Simulation summary

WMoPAs3 (Cm)
functional: r²SCAN
volume per atom: 16.4 Å3/atom

NaSbV4O12 (P-1), under biaxial strain of +1% in the (001) plane
functional: GGA-PBEsol
lattice parameter along the a axis: 5.433 angstrom
lattice parameter b: 7.230 angstrom
c-axis lattice parameter: 7.191 angstrom
ρ_calc: 3.460 g/cc
mean nearest-neighbour (NN) spacing: 1.773 angstrom
d_min(Sb–first shell): 2.210 angstrom

delafossite CuInO2 (R-3m), +1.12% shear strain between [0001] and [11-20]
functional: r²SCAN
remark: doubtful
harmonic mean of the directional hole effective masses: 3.217 mₑ

K4TlInCl6 (C2/m), under biaxial strain of +1% in the (010) plane
functional: HSE
longest Cl bond length in the first coordination shell: 3.251 angstrom
strain perpendicular to the (010) plane: -0.853 %

Ag6Si2O7 (P2/c)
functional: r²SCAN
formation energy per atom: -1.31 eV atom⁻¹

In5AuAlN7 (R3m)
functional: PET-OMAD-S (machine-learned potential)
remark: without LO-TO splitting
maximum zone-center phonon frequency (no LO-TO splitting): 550 cm-1

Mo2Ti2S3Te5 (P3m1)
functional: LDA
mean density of states in a window of roughly ±0.4 eV centred on EF: 0.487 states/eV per atom

YGaF6 (Fm-3m)
functional: LDA
bulk modulus K: 106 GPa

MnPbTeO6 (P312)
functional: r²SCAN
remark: not the ground state
electron band mass: 0.87 mₑ

V2GaC MAX phase, under biaxial strain of +2% in the (0001) plane
functional: GGA-PBEsol
calculated Eg: 0.00 eV

C7H3ClN2O2 (P-1), uniaxial [010] strain of -0.8%
functional: SG4
calculated Eg^dir: 2.735 eV

TiZr2Ru4Ge2Si2 (Immm)
functional: GGA-PBEsol
wavenumber of the lowest-lying optical phonon at the Brillouin zone centre (negative if imaginary): 103.5 cm-1